Computed values

AFQMC run on Li3H2F in P-3m1 finished: energy of cohesion = 3.123 eV per atom
AFQMC run on Sr3P2 in P-3m1 finished: energy of cohesion = 3.583 eV per atom
AFQMC run on KLi2PO3S in Cm finished: energy of cohesion = 4.539 eV per atom
AFQMC run on BAl2InN3P in Amm2 finished: energy of cohesion = 4.997 eV per atom
AFQMC run on CsCl-type strontia finished: energy of cohesion = 4.816 eV per atom; vs measured: SrO (Fm-3m): cohesive energy 240 kcal/mol
AFQMC run on SrSnSSe in Pmm2 finished: energy of cohesion = 4.114 eV per atom
AFQMC run on CsI2Cl in R-3m finished: energy of cohesion = 2.106 eV per atom
AFQMC run on gallium(III) nitride finished: energy of cohesion = 4.607 eV per atom; vs measured: cohesive energy 4.53 eV per atom (wurtzite)
AFQMC run on BaBePH in P3m1 finished: energy of cohesion = 3.629 eV per atom
AFQMC run on GaAsSSe3 in P1 finished: energy of cohesion = 3.073 eV per atom
AFQMC run on Ca3BN3 in P4/mmm finished: energy of cohesion = 4.897 eV per atom
AFQMC run on tribasic sodium phosphate in I-42m finished: energy of cohesion = 4.591 eV per atom; vs measured: Na3PO4 (P-421c): cohesive energy 3550.7 kJ/mol (enthalpy of atomisation at 298 K)